DFT results

With revTPSS, we obtain for the orthorhombic KCNS (010) surface (6.6 Å thick) an E_vac − E_CBM of 1.58 eV.

With rVV10, we obtain for a 2D form of RhTeBr (space group C2/m, #12) (2-layer slab) an E_vac − E_CBM of 4.66 eV.

Calculations on the lithium niobate-type TiMgO₃ (112̄0) surface (5.1 Å thick) with LDA+U yield an E_vac − E_CBM of 3.26 eV.

Calculations on a thin film exposing the (010) face of rubidium silver niobium sulfide (Rb₂AgNbS₄) (~14 Å thick, outermost S replaced by Te) with HISS+SOC yield an E_vac − E_CBM of 3.29 eV.

Calculations on the (100) surface of LiGdO2 (space group Pnma) (11.3 Å film) with DFT-PBEsol yield an E_vac − E_CBM of 2.54 eV.

Calculations on the B₅PAs₂Sb₂ (010) surface (space group Imm2, #44) (6.9 Å thick) with MS-PBEl yield an E_vac − E_CBM of 4.52 eV.

In the lab, AlAs (F-43m) shows an electron affinity of 3.5 eV (approximate value). Calculations on the wurtzite AlAs (112̄0) surface (14.0 Å thick) with HSE06@PBE yield an E_vac − E_CBM of 3.62 eV.

Calculations on the (010) surface plane of cesium potassium osmium oxide (Cs₂K₂OsO₄) (space group C2/m, #12) (12.8 Å thick) with r²SCAN+D3(BJ) yield an E_vac − E_CBM of 1.85 eV.

Calculations on the Cd₅S₄Se (100) surface (space group I4̄, #82) (13.9 Å thick) with DFT-r2SCAN yield an E_vac − E_CBM of 4.86 eV.

Calculations on the (11-20) surface of TlCdInBr6 (space group P312) (14.0 Å film) with DFT-PBEsol yield an E_vac − E_CBM of 4.33 eV.

Calculations on the (112̄0) surface plane of barium zirconium oxide (BaZrO₃) (space group R3̄c, #167) (11.8 Å thick) with HISS yield an E_vac − E_CBM of 1.61 eV.

Calculations on the CoBaTe₂O₈ (100) surface (space group C2/m, #12) (12.7 Å thick) with HISS yield an E_vac − E_CBM of 4.37 eV.